Within HSE06, orthorhombic Ce3Pt4Ge2Si2 in Immm is found to have a largest local magnetic moment (spin contribution) of 0.992 μ_B.

rhombohedral hexalithium uranate (Li6UO6) in R-3m was studied in PBEsol (remark: doubtful), where its harmonic mean of the directional hole effective masses equals 2.498 m₀.

tetragonal Na2AlH5 (sodium aluminum hydride) in P4/mmm was studied in r²SCAN, where its volume per atom equals 12.1 Å³/atom.

orthorhombic germanium selenide (GeSe) in Pmma (constrained to the GeS lattice) was studied in HSE06+D3(BJ), where its density of states within about 0.2 eV of the Fermi energy equals 0.028 states/eV per atom.